crystal, case, functional, remark, result
a-InGaZnO₄ (cooling rate 3 K/ps), "Ga atom (with a share of the trapped electrons; neighbours O at 1.89, 1.95 and 1.95 Å; nearest metal In at 2.66 Å; 1.56 Å from the defect) at an O vacancy holding one H (charge -1; as H on metal; the missing O was bonded to 1 In, 1 Ga and 1 Zn; nearest metals Ga at 1.6 Å, In at 1.9 Å, Zn at 1.9 Å, Ga at 3.2 Å and In at 3.5 Å)", r2SCAN, "not checked against measurements; a learned potential made the glass; metals trap two of the electrons, and in HSE06 such forms are almost never as stable as charge +1; includes a lasting rearrangement of the glass; without the cell's charged background, about 0.2 eV higher per unit of positive charge; with the core hole its sign may differ", initial-state Ga 1s binding-energy shift (relative to its element's mean in the defect-free film) 0.48 eV; initial-state Ga 1s binding-energy shift (relative to the same atom without the defect) 0.59 eV
Ti_1 on clean InAs(110), -, rev-vdW-DF2, "the same calculation in r2SCAN+rVV10 missed its lab check on barriers; the adatom is metastable, as it's lower once it enters or rearranges the surface; it may sink or react before it hops; it lies within the top layers, so is no ordinary adatom; functionals disagree on its spin", hopping diffusion barrier in the easiest direction 1.805 eV
"a 4-atom Fe cluster on Si(111), with one CH3 on each top Si atom", "lowest form found, unreacted with the surface", PBEsol, the same calculation in r2SCAN+rVV10 missed its lab check; may include a change of the surface itself; an atom lies within the surface; the lowest form lies wholly beneath the top layer; a cluster reacted with the surface in this method; the flat form isn't level, binding energy per atom against isolated adatoms (positive if bound) 0.52 eV; energy to detach one atom as an isolated adatom 1.14 eV; energy per atom relative to the bulk metal 0.80 eV; binding energy per atom against free atoms (positive if bound) 4.86 eV; energy to split into adsorbed clusters of 2 and 2 atoms 1.63 eV
2H-WS₂ (space group P63/mmc) with Sb replacing 2.08% of the S atoms (7.7×10²⁰ cm⁻³), "bulk layered host at its undoped r2SCAN+rVV10 lattice constants, regularly spaced neutral dopants, without spin-orbit effects", TASK on r²SCAN+rVV10 geometries, the same calculation in HSE06 missed its lab check, computed change in the band gap (undoped host with as many holes in jellium) 0.005 eV; optical effective mass (undoped host with as many holes in jellium) 0.761 m_e; unscreened plasma energy (undoped host with as many holes in jellium) 1.18 eV
an O dangling bond (backed by one Si) near the interface of amorphous SiO2 on monolayer MoS2, 3.4 Å into the amorphous SiO2 from interface 2, HISS, one site in one model; the same calculation in HSE06 missed its lab check, transition level above valence band of monolayer MoS2 (0/-1) 1.04 eV
amorphous gallium zinc oxide with an atomic Ga:Zn ratio of 2:1, "O atom (bonded to 3 Ga; 2.74 Å from the defect) at an O vacancy holding one H (charge +1; as H on metal; the missing O was bonded to 3 Ga; nearest metals Ga at 1.8 Å, Ga at 1.9 Å, Ga at 2.8 Å, Ga at 3.5 Å and Ga at 3.7 Å)", LAK on r²SCAN geometries, such values missed their lab check; a learned potential made the glass; includes a lasting rearrangement of the glass, quadrupole coupling C_Q of ¹⁷O 6.02 MHz
"hydroxylated monoclinic ZrO2(-111), with 4.5 bridging OH per nm²", "Zn atom (bonded to 2 C, and to 2 O of the surface) of intact adsorbed ZnEt2, coverage 0.75 per nm²", HSE06 ΔSCF on r²SCAN+rVV10 geometries, "its lab check passed, but had no case like this; its calibration, in a metal, may not carry over; a bond of the surface opens", "core-level Zn 2p3/2 binding energy (from the vacuum level of the adsorbate-free surface, calibrated to one measured line) 1025.63 eV"
"OH⁻ attack on the Si-C bond of Si(OH)-CH₂ at one corner of cage Si₄(CH₂)₆, the remaining corners capped with H, in water (cluster model of SiC)", "microsolvated by 3 extra waters, 1 mol/L etchant, associative route", ωB97M-V/SMD//B3LYP-D4, this method missed its lab check, electronic energy of the reactant complex relative to the separated reactants -61.1 kJ/mol; electronic energy of the first transition state relative to the separated reactants (Si-O forms) 17.0 kJ/mol; electronic energy of the intermediate relative to the separated reactants (adduct) 5.1 kJ/mol; electronic energy of the second transition state relative to the separated reactants (Si-C breaks and H transfer) 61.2 kJ/mol; electronic energy of the product complex relative to the separated reactants -129.8 kJ/mol
reaction Ru(tmm)(CO)3* → Ru(CO)3* + tmm* on Al-terminated RuAl(100) precovered with 14.9 Al per nm², "1.61 nm² cell, tmm: trimethylenemethane", RPBE//rev-vdW-DF2, "the surface itself rearranges; an adsorbed state may be short-lived; the barrier may be far too high, as the path may not begin at the reactant's lowest pose; the layer is metastable; the path may rise further; only an estimate, as no saddle converged; the reactant is unbound in this method, so this means little", activation barrier from the adsorbed reactant 0.71 eV
a-GeS₂, "reaction Ge-S + HCl → Ge-Cl + H-S of one molecule with one Ge-S bond, bond with min. E_TS among those tested", r²SCAN+rVV10, "barely checked against measurements; a learned potential made the glass; probably about 0.2 eV too low, to judge by coupled cluster on molecules; the molecule may have easier ways to react; the attacked bond doesn't fully break", activation barrier (from the molecule's lowest state beside the bond) 0.05 eV
OH⁻ attack on a Ge(OH)₃-OGe(OH)₃ cluster representing GeO₂ with Ge–O bond rupture in aqueous medium, "microsolvated by 4 extra waters, 1 mol/L etchant, associative route", ωB97M-V/SMD//B3LYP-D4, this method missed its lab check, electronic energy of the reactant complex relative to the separated reactants -111.4 kJ/mol; electronic energy of the first transition state relative to the separated reactants (Ge-O forms and H transfer) -88.0 kJ/mol; electronic energy of the intermediate relative to the separated reactants (adduct) -127.6 kJ/mol; electronic energy of the second transition state relative to the separated reactants (Ge-O breaks) -95.3 kJ/mol; electronic energy of the product complex relative to the separated reactants -109.0 kJ/mol
"hydroxylated α-cristobalite SiO₂(101) (single silanols, 4.9 OH/nm²)", "band of the O-C stretch of CH3 bonded to O (the 3rd highest in wavenumber of 3 such; one mode per cell) at the reacting site before the step O-Hf(OMe)3* → O-HfH(OMe)2* + H2C=O (earlier: Hf(OMe)4 monomer binds at O-H and loses OMe as MeOH), A_cell = 1.6 nm²", rev-vdW-DF2, such values missed their lab check in r2SCAN+rVV10, harmonic wavenumber 1035 cm-1
"electron-impact ionization of Sb(tBu)Cl₂ in the gas phase with cleavage to tBu⁺ + neutral SbCl₂, leaving 2 free electrons", -, CCSD(T)//ωB97X-D3(BJ), not checked against measurements, thermochemical threshold energy at 0 K 9.12 eV
β-Si3N4(0001) with 6.0 NH2 and 6.0 NH per nm², "reaction N-AlMe(NH2)* + NH3 → N-Al(NH2)2* + CH4 (co-reactant's ligand exchange; following N-H* + AlMe3 → N-AlMe2* + CH4 and then N-AlMe2* + NH3 → N-AlMe(NH2)* + CH4; the grafted Al is bonded to one N and two NH2 of the surface), 1.50 nm² cell", r²SCAN+rVV10, -, zero-point correction to the activation barrier (from the adsorbed state) -0.08 eV; zero-point correction to the transition-state energy (relative to the separated reactants) -0.02 eV; zero-point correction to the adsorption energy before reaction 0.06 eV; zero-point correction to the reaction energy (from the separated reactants to the separated products) 0.01 eV
isolated La atom dissolved in low-density a-SiO₂, E_F at midgap, r²SCAN+rVV10 on r²SCAN geometries, not checked against measurements; the glass is a bond-switching model; a higher charge may be more stable, most stable charge state 1 e
solid Cr(C10H12O2)(CO)3 (C10H12O2 has SMILES CC1(c2ccccc2)OCCO1), 2 formula units per primitive cell of the P1̄ molecular crystal, r²SCAN-D4//rev-vdW-DF2, "the same calculation in rev-vdW-DF2 missed its lab check on differences between like compounds; melting and decomposition are ignored; this method overstates metal-organics' vapor pressures, on average over tenfold", log10 of the vapor pressure in Pa (25 °C) -1.9; log10 of the vapor pressure in Pa (75 °C) 0.8; log10 of the vapor pressure in Pa (125 °C) 2.9; log10 of the vapor pressure in Pa (175 °C) 4.4; sublimation temperature at a vapor pressure of 1 Torr 378 K